Simulation summary

Calculations on WO2(SeO3) (Cc) with r2SCAN yield a strongest infrared line of 502 cm-1, a strongest infrared line's intensity of 1799 km/mol, a total infrared intensity of 9898 km/mol and a highest polar longitudinal frequency of 1043 cm-1.
Calculations on delafossite LuAgO₂ with r2SCAN yield a strongest infrared line of 304 cm-1, a strongest infrared line's intensity of 1438 km/mol, a total infrared intensity of 2317 km/mol and a highest polar longitudinal frequency of 639 cm-1.
With r2SCAN+rVV10 and r2SCAN, we obtain for Ba₆Hf₅S₁₆ (I4/mmm, no. 139) a strongest infrared line of 80 cm-1, a strongest infrared line's intensity of 7122 km/mol, a total infrared intensity of 25390 km/mol and a highest polar longitudinal frequency of 422 cm-1.
With r2SCAN+rVV10 and r2SCAN, we obtain for WMo₃Te₂Se₆ (P3m1, no. 156) a strongest infrared line of 242 cm-1, a strongest infrared line's intensity of 283 km/mol, a total infrared intensity of 521 km/mol and a highest polar longitudinal frequency of 350 cm-1.
With r2SCAN+rVV10 and r2SCAN, we obtain for Bi₃SbS₆ (P2₁/m, no. 11) a strongest infrared line of 94 cm-1, a strongest infrared line's intensity of 2899 km/mol, a total infrared intensity of 8302 km/mol and a highest polar longitudinal frequency of 312 cm-1.
With r2SCAN, we obtain for RbCuO (I4/mmm, no. 139) a strongest infrared line of 604 cm-1, a strongest infrared line's intensity of 369 km/mol, a total infrared intensity of 511 km/mol and a highest polar longitudinal frequency of 635 cm-1.
Calculations on YCuSc₄S₈ (R3m, no. 160) with r2SCAN yield a strongest infrared line of 229 cm-1, a strongest infrared line's intensity of 1463 km/mol, a total infrared intensity of 8511 km/mol and a highest polar longitudinal frequency of 398 cm-1.
Calculations on AgCu₂TaSe₄ (P-42m, no. 111) with r2SCAN+rVV10 and r2SCAN yield a strongest infrared line of 271 cm-1, a strongest infrared line's intensity of 129 km/mol, a total infrared intensity of 197 km/mol and a highest polar longitudinal frequency of 276 cm-1.
Calculations on RbLi(NH2)2 (Pnma) with r2SCAN+rVV10 and r2SCAN yield a strongest infrared line of 308 cm-1, a strongest infrared line's intensity of 411 km/mol, a total infrared intensity of 1826 km/mol and a highest polar longitudinal frequency of 3446 cm-1.
With r2SCAN+rVV10 and r2SCAN, we obtain for SiSeS (Ima2, no. 46) a strongest infrared line of 451 cm-1, a strongest infrared line's intensity of 629 km/mol, a total infrared intensity of 1044 km/mol and a highest polar longitudinal frequency of 592 cm-1.
Calculations on CuGa₅S₈ (C2, no. 5) with r2SCAN yield a strongest infrared line of 313 cm-1, a strongest infrared line's intensity of 688 km/mol, a total infrared intensity of 4123 km/mol and a highest polar longitudinal frequency of 409 cm-1.
Calculations on La₂MgPtO₆ (P2₁/c, no. 14) with r2SCAN yield a strongest infrared line of 402 cm-1, a strongest infrared line's intensity of 1060 km/mol, a total infrared intensity of 7452 km/mol and a highest polar longitudinal frequency of 676 cm-1.